First-principles data

formula; space group; case; method; remark; result
CaAlF6 (001) surface; Fm-3m, cubic; 4.0 Å thick film; WC; doubtful: it includes the strain energy of another functional's geometry; specific surface energy 0.34 J/m^2
Zr4GaSnC2; P-6m2; -; r²SCAN; -; "lattice parameter a 3.356 Å; unit-cell edge length c 14.38 Å"
SrI2-type EuI2 (001) surface; -; 8.1 Å thick film; HSE; -; electron affinity (EA) 1.76 eV
Au12Cu3Zn; P4/mmm; neutral Cu vacancy (site 2 of 2), 32-atom cell, from the pure elements; r²SCAN; -; ΔEf 0.27 eV
BaFeNiP2O8; R3; -; DFT-LDA; -; magnetic moment 0.46 μB/atom
NiAu3; C2/m, monoclinic; Zn_Ni defect, substitution level 1/8; BEEF-vdW; -; DOS near EF (about ±0.4 eV) 0.613 states/eV per atom
TiMnSb (100) surface; P4/nmm, tetragonal; 10.2 Å thick film; GGA-PBEsol; doubtful; "⟨dNN⟩ 2.450 Å; z_max − z_min of the slab's atomic positions 8.449 Å; minimum nearest-neighbour distance 2.338 Å"
Mn2SnF6 (11-20) surface; P-31m, trigonal; 11.1 Å thick film; HSE; -; specific surface energy 0.24 J/m^2